Formula	System	Functional	Calculated band gap [eV]
BiSbSe2Te	ultrathin sheet	PBE	0.82